Computed values

Si (Fd-3m) doped with 1.85 at.% substitutional B (9.2×10²⁰ cm⁻³), regularly spaced neutral dopants, constrained to the pristine r2SCAN cell, no SO coupling
functional: r2SCAN meta-GGA
remark: not checked against measurements
dopant scattering potential for holes (rms matrix element times cell volume, between states 0.67 Å⁻¹ apart and 0.38 eV from the band edge): 12 eV Å³

low-density amorphous InGaZnO₄ (4.75 g/cm³), O atom (bonded to 1 In and 2 Ga; 3.03 Å from the defect) at an O vacancy holding two H (charge +2; as one H on metal and a hydroxyl; the missing O was bonded to 2 In and 1 Zn; nearest metals In at 2.0 Å, Zn at 2.5 Å, Zn at 2.8 Å, Zn at 3.7 Å and Ga at 4.0 Å)
functional: LAK on r²SCAN geometries
remark: such values missed their lab check; a learned potential made the glass; includes a lasting rearrangement of the glass
quadrupole coupling C_Q of ¹⁷O: 4.22 MHz

OH-terminated amorphous SiO₂ (4.1 OH nm⁻²), reaction [C2H3O2]* + WF6 → F* + [C2H3O2]WF5 at a full inhibitor layer of acetic acid (bound by AcOH + OH* → C2H3O2* + H2O; 3.4 per nm²), 1.45 nm² supercell
functional: r²SCAN+rVV10
remark: not checked against measurements; an unconfirmed saddle; one patch of a glass that a learned potential made; the slab has a lower form
transition-state energy (relative to the separated reactants): 0.84 eV
activation barrier (from the adsorbed state): 1.29 eV

adsorbed CH₃CH₂CH₃ on Al-terminated θ-CuAl₂(001)
functional: detailed balance with unit sticking on r²SCAN+rVV10//rev-vdW-DF2
remark: the same calculation in rev-vdW-DF2 missed its lab check on binding energies
log10 of the desorption rate constant in s⁻¹ (200 °C): 12.5
log10 of the desorption rate constant in s⁻¹ (300 °C): 12.8
log10 of the desorption rate constant in s⁻¹ (400 °C): 13.0

H interstitial near the SiO₂–Si(110) interface, depth 1.5 Å in Si (interface 1), bonded to 2 Si in charge state +1 and to 1 Si in charge state -1
functional: r2SCAN meta-GGA
remark: one site in one model; shallow levels aren't counted
stable charge across the gap of Si: 1 e

clean W(110), reaction Mo(PhEt)2 → C16H19Mo* + H* (by C-H scission; Mo(PhEt)2 = bis(ethylbenzene)molybdenum) at a full inhibitor layer of pyridine (bound by pyridine → C5H4N* + ½ H2; 4.7 per nm²), less one molecule per cell,, 1.48 nm² supercell
functional: optB88-vdW//r²SCAN+rVV10
remark: not checked against measurements; a spectator ligand has slipped on or left its metal; other bonds change too; the inhibitors move aside, over an unknown barrier
activation barrier (from the adsorbed state): 1.36 eV

clean Ru(0001), reaction Ru(tmm)(CO)3 → C7H5O3Ru* + H* (by C-H scission; Ru(tmm)(CO)3 = tricarbonyl(trimethylenemethane)ruthenium) at a full inhibitor layer of butanethiol (bound by BuSH → C4H9S* + ½ H2; 5.7 per nm²), less one molecule per cell,, 1.57 nm² supercell, gas pressure 10 Pa
functional: transition-state theory on r²SCAN+rVV10
remark: not checked against measurements; an unconfirmed saddle; assumes that the H is carried off; with estimated vibrations
log10 of the net rate per site in s⁻¹, ignoring competing reactions (150 °C): -7.1
log10 of the net rate per site in s⁻¹, ignoring competing reactions (250 °C): -6.0
log10 of the net rate per site in s⁻¹, ignoring competing reactions (350 °C): -5.2

the reaction Al(C2H5)2F* → Al(C2H5)2* + F* on Al-terminated Al3Ta(110)
functional: harmonic transition-state theory on r²SCAN+rVV10//rev-vdW-DF2
remark: the same calculation in rev-vdW-DF2 missed its lab check on barriers
log10 of the forward rate constant in s⁻¹ (200 °C): 4.8
log10 of the forward rate constant in s⁻¹ (300 °C): 6.2
log10 of the forward rate constant in s⁻¹ (400 °C): 7.2
log10 of the backward rate constant in s⁻¹ (300 °C, per site at unit coverages): 12.2
log10 of the reaction probability per collision from the gas (300 °C): 0.0

the aqueous cleavage of the Si-N bond of Si(OSiH3)(NH2)2-NHSiH3 (a cluster model of silicon oxynitride) by HF, 3 further explicit waters, etchant at 1 mol/L, associative path
functional: PBE0-D3(BJ)/SMD//B3LYP-D4
remark: this method missed its lab check; the change with temperature is unreliable; probably overstates the barrier, as another protonated group would leave first; ωB97M-V's Si-N barriers are far below those from measured etch rates
log10 of the Eyring rate per bond in s⁻¹ (80 °C, 1 mol/L of etchant): 3.7

Sr [No. 229], r2SCAN-optimized geometry
functional: PBEsol + Boltzmann transport with a constant relaxation time
remark: the same calculation in r2SCAN missed its lab check on Hall coefficients for a constant mean free path
ordinary weak-field Hall coefficient at 295 K (negative if electron-like): 29.5 ×10⁻¹⁰ m³/C

gas-phase reaction Ge2H6 + H2O → GeH3(OH) + GeH4
functional: transition-state theory on CCSD(T)//PBE0-D3(BJ)
remark: not checked against measurements; the barrier from the reactants' complex may be much higher
log10 of the rate per molecule in s⁻¹ under 100 Pa of the co-reactant (200 °C): -18.8
log10 of the rate per molecule in s⁻¹ under 100 Pa of the co-reactant (300 °C): -14.9
log10 of the rate per molecule in s⁻¹ under 100 Pa of the co-reactant (400 °C): -12.1

cyclo[C(CHCH₃)CHCHCHCH]* → cyclo[C(CHCH₂)CHCHCHCH]* + H* on Ir(211)
functional: harmonic transition-state theory on r²SCAN+rVV10//rev-vdW-DF2
remark: the same calculation in rev-vdW-DF2 missed its lab check on barriers
log10 of the forward rate constant in s⁻¹ (200 °C): 9.7
log10 of the forward rate constant in s⁻¹ (300 °C): 10.2
log10 of the forward rate constant in s⁻¹ (400 °C): 10.5
log10 of the backward rate constant in s⁻¹ (300 °C, per site at unit coverages): 3.6
log10 of the reaction probability per collision from the gas (300 °C): 0.0

the gas-phase reaction AlCl2(iPr-amd) → AlCl2 + iPr-amd, iPr-amd: N,N'-diisopropylacetamidinato
functional: PBE0-D3(BJ)
Al-N distance to the leaving ligand in the reactant: 1.893 Å
total Wiberg-Mayer bond order to the leaving ligand: 1.00
Bader charge on the leaving ligand in the reactant: -0.78 e
electronic dissociation energy to unrelaxed fragments: 563 kJ/mol

hydroxylated monoclinic HfO₂(1̄11) surface (2.3 terminal OH/nm², 2.3 bridging OH/nm²), surface O atom (bonded to Hf, and to Ti of the adsorbate; accepting an H bond from O; 0.1 Å above the adsorbate-free surface's top heavy atom) beside the adsorbed product of the step O-H* + TiCl4 → O-TiCl3* + HCl, adsorbed at an areal density of 0.76/nm²
functional: PBEsol ΔSCF on r²SCAN+rVV10 geometries
remark: its lab check passed, but had no case like this; the product may have lower forms
core-level O 1s binding energy (from the vacuum level of the adsorbate-free surface, calibrated to one measured line): 535.54 eV
core-level O 1s binding-energy shift (relative to the substrate's own line): 0.19 eV

gas-phase dissociation AsH2(NEt2)⁺ → AsH2 + NEt2⁺ (rearranged)
functional: ωB97M-V//ωB97X-D3(BJ)
remark: not checked against measurements; the ion is at best metastable
dissociation energy at 0 K: -0.26 eV

gas-phase ion-pair formation e⁻ + Pt(acac) → Pt⁺ + acac⁻ + e⁻, acac: acetylacetonato
functional: PBE0-D3(BJ)//ωB97X-D3(BJ)
remark: not checked against measurements; includes a large, rough spin-orbit shift
thermochemical threshold energy at 0 K: 9.15 eV

N substituting for Se beside an empty Se site in the other Se sublayer of an unsupported 2H-MoSe₂ monolayer
functional: HSE06 hybrid DFT
remark: such sites, shapes and spins missed their lab check
net spin moment (charge -1): 2 μB
distance from the N atom to its nearest neighbour, Mo (charge -1): 1.94 Å
Bader charge of the N atom (charge -1): -1.33 e

protonolysis reaction Rh(CH₂CHCH₂)(CO)₂(g) + HCOOH(g) → Rh(HCOO)(CO)₂(g) + CH₃CHCH₂(g)
functional: ωB97X-D3(BJ)
Rh-O distance (new bond in the first product): 2.11 Å
Rh-O Mayer bond order (new bond in the first product): 0.84
Hirshfeld charge on the Rh in the first product: 0.28 e
H-C distance (new bond in the second product): 1.10 Å
H-C Mayer bond order (new bond in the second product): 0.96

clean RuAl(110), Cl atom (bonded to Sn, and to Ru of the surface; Cl-Sn 2.78 Å, Cl-surface Ru 2.40 Å) of intact adsorbed SnCl4, adsorbed at an areal density of 1.00/nm²
functional: r²SCAN ΔSCF on r²SCAN+rVV10 geometries
remark: not checked against measurements; partly dissociated, with a bond stretched by over 18%; at best metastable, as a reacted form is lower
core-level Cl 2p3/2 binding-energy shift (relative to Cl bonded to Sn in gaseous SnCl4, after adding the adsorbate-free surface's work function): -3.94 eV
initial-state part of the Cl 2p3/2 shift (relative to Cl bonded to Sn in gaseous SnCl4, after adding the adsorbate-free surface's work function): -1.15 eV
final-state (screening) part of the Cl 2p3/2 shift (relative to Cl bonded to Sn in gaseous SnCl4, after adding the adsorbate-free surface's work function): -2.79 eV

isolated slab with 8 metal-atom layers built from bulk P42/nmc Hf₀.₅Zr₀.₅O₂ in the (101) orientation, indexing cell 3.6 × 3.6 × 5.2 Å, alternate-plane Hf/Zr order, substitution per face: 4 × (2 F for one O) per 45 Å²
functional: LDA on r²SCAN+rVV10 geometries
remark: not checked against measurements; the film left that phase as it relaxed, and what it became depends on the search
excess energy per surface area (mean of both faces, relative to the crystal and free HF and H2O at 0 K): -1.214 J/m²
energy relative to the bulk monoclinic (P21/c) phase and free HF and H2O at 0 K: -128.8 meV per cation
energy change from the bare film (per O replaced by 2 F, taking up HF and giving off H2O, negative if favorable): -1.867 eV
magnitude of the difference between its faces' vacuum levels: 0.32 eV

monoclinic Ga₂O₃, As_O, 3-fold Ga-coordinated O site, mean distance 1.91 Å, total magnetic moment 1 μB for q = 0 and 0 μB for q = -1
functional: HISS
remark: one charge is never the lowest (negative U); this method missed its lab check
transition level above valence band (0/-1): 3.61 eV
transition level below conduction band (0/-1): 1.78 eV

gaseous Mo(tBu)F5, name: (tert-butyl)pentafluoromolybdenum
functional: binary-encounter-Bethe (BEB) theory on Hartree-Fock orbitals with an ωB97M-V threshold
remark: not checked against measurements; Hartree-Fock's electronic state may differ from DFT's
electron-impact ionization rate coefficient (Maxwellian electrons, kT = 2 eV): 1.1e-16 m³/s
electron-impact ionization rate coefficient (Maxwellian electrons, kT = 3 eV): 1.2e-15 m³/s
electron-impact ionization rate coefficient (Maxwellian electrons, kT = 5 eV): 1.1e-14 m³/s
electron-impact ionization rate coefficient (Maxwellian electrons, kT = 10 eV): 7.9e-14 m³/s

vacancy of O at the head-to-tail 90° domain wall on (101) in tetragonal PbTiO3, +2 charge state, defect on the (0.5, 0, 0.5) site of the nonpolar parent phase's unit cell, one defect for every 89 Å² of wall
functional: r²SCAN on r²SCAN+rVV10 geometries
remark: not checked against measurements; a lower bound
barrier for the same area of wall without the defect: 0.047 eV

shorted BaTiO₃-based FeCAP (P4mm phase, (001) orientation) with Al(001) electrodes, 16 cation planes thick, ending in TiO2 below and BaO above, fcc Al strained to fit the film, abrupt single-domain model, polarized toward the top interface, polarity named as it started
functional: r²SCAN+rVV10
remark: not checked against measurements; the film lost most of its polarization as it relaxed; an electrode reconstructed; carriers spilled into the film in r2SCAN+rVV10, so barriers and fields reflect a pinned band edge, not the interface
out-of-plane zero-field polarization of the structure in the film's middle: -0.5 μC/cm²